Compound & Case & Theory & Remark & Result \\
\hline
clean ruthenium (0001) surface & (2,4-dimethylpentadienyl)(ethylcyclopentadienyl)ruthenium adsorbed on a full inhibitor layer of 3-hexyne (bound by hexyne → C6H9* + ½ H2; 3.2 per nm²), less one molecule per cell,, surface cell area 1.57 nm² & r2SCAN+rVV10 & - & shortest distance from the molecule's H to an inhibitor's H 2.08 Å; height of the precursor's Ru above the undisturbed layer's top heavy atom 3.2 Å; net Bader charge of the adsorbed molecule 0.00 e \\
one Cs atom on free-standing monolayer h-BN with a four-atom hole (one B and its three neighbours) & - & r2SCAN+rVV10 & this method missed its lab check & binding energy (at its deepest site, against the free atom, positive if bound) 1.05 eV; energy relative to the free atom (at the transition state for passing through) 5.84 eV; energy relative to bulk Cs (at its deepest site) -0.27 eV; energy relative to bulk Cs (at the transition state for passing through) 6.61 eV; energy relative to an adatom on the pristine sheet (at its deepest site) -0.77 eV; energy relative to an adatom on the pristine sheet (at the transition state for passing through) 6.11 eV \\
SiCl3N(C(CH3)(NCH3))(CH3)* → Me-amd* + SiCl3* on the Ni/Si-terminated NiSi(111) surface & Me-amd: N,N'-dimethylacetamidinate & optB88-vdW//rev-vdW-DF2 & the same calculation in rev-vdW-DF2 missed its lab check; only an estimate, as no saddle converged & energy of the transition state relative to the gas-phase reactant -0.63 eV \\
am-In2O3 & 72 In atoms, sample 2, generated by quenching, no defect introduced & r2SCAN & such values missed their lab check, which had only other elements; a learned potential made the glass & mean size of the quadrupole coupling C_Q of ¹¹⁵In (over all) 199 MHz; mean size of the quadrupole coupling C_Q of ¹¹⁵In (over the 41 bonded to 5 O) 209 MHz; mean size of the quadrupole coupling C_Q of ¹¹⁵In (over the 28 bonded to 6 O) 184 MHz \\
an antiparallel bilayer of HfS2 on ZrS2 in AbC BaC stacking & sites lettered from the bottom, anions in capitals, strained to a common lattice & optB86b-vdW & not checked against measurements & valence band maximum relative to the vacuum above -6.504 eV; conduction band minimum relative to the vacuum above -5.511 eV \\
CH3CCH* → CH3CC* + H* on the Si-terminated CoSi2(111) surface & - & r2SCAN+rVV10//rev-vdW-DF2 & the same calculation in rev-vdW-DF2 missed its lab check; a much lower path may exist & activation barrier from the adsorbed reactant 1.72 eV; energy of the transition state relative to the gas-phase reactant -0.96 eV \\
Ruddlesden-Popper Sr2TiO4 with 1 Hf for Ti in 4 formula units & stress-free, space group P4/m, the ideal Ruddlesden-Popper cell's axes a ≤ b, single domain at 0 K and fixed strain & LDA & the same calculation in r2SCAN+rVV10 missed its lab check & permittivity between fields of ±1 MV/cm (along b) 70.6; polarization induced by 1 MV/cm (along b) 6.16 μC/cm²; energy density stored at 1 MV/cm (along b) 2.94 J/cm³ \\
hydroxylated monoclinic HfO2(-111), with 2.3 terminal OH and 2.3 bridging OH per nm² & F atom (bonded to C; F-C 1.36 Å; one of 4 alike) of intact adsorbed hexafluorobutadiene, coverage 0.76 per nm² & HSE06 ΔSCF on r2SCAN+rVV10 geometries & not checked against measurements; a bond of the surface opens & core-level F 1s binding-energy shift (relative to F bonded to C in gaseous C4F6, 1.35 Å from its heavy neighbour) -2.07 eV \\
gas-phase electron-impact dissociative ionization Te(CF3)Cl + e⁻ → Cl⁺ + Te(CF3) + 2e⁻ & - & ωB97M-V//ωB97X-D3(BJ) & not checked against measurements & thermochemical threshold energy at 0 K 15.53 eV \\
decomposition step of surface-bound cyclic CH2CH2CH2CH2CH2CH2CH2CH to cyclic CH2CH2CH2CH2CH2CH2CHCH plus adsorbed H on Cu(111) & - & harmonic transition-state theory on rev-vdW-DF2 & this method missed its lab check on barriers & log10 of the forward rate constant in s⁻¹ (200 °C) 8.7; log10 of the forward rate constant in s⁻¹ (300 °C) 9.5; log10 of the forward rate constant in s⁻¹ (400 °C) 10.1; log10 of the backward rate constant in s⁻¹ (300 °C, per site at unit coverages) 6.1 \\
an isolated pair of neutral Cl and Sc atoms & lowest electronic state found, relative to the separate atoms & scalar-relativistic ωB97M-V & not checked against measurements & interaction energy (0.45 Å apart) 1076.0 eV; interaction energy (0.5 Å apart) 810.4 eV; interaction energy (0.6 Å apart) 489.8 eV; interaction energy (0.7 Å apart) 315.7 eV; interaction energy (0.8 Å apart) 199.3 eV; interaction energy (0.9 Å apart) 124.2 eV \\
one Nb atom on free-standing graphene with a six-atom hole (one ring) whose 6 rim atoms each carry one H & - & HSE06+rVV10 on r2SCAN+rVV10 geometries & the same calculation in r2SCAN+rVV10 missed its lab check; the highest hop lies on one face, not in the crossing & energy relative to the free atom (at the transition state for passing through) -0.71 eV; energy relative to an adatom on the pristine sheet (at the transition state for passing through) 0.49 eV \\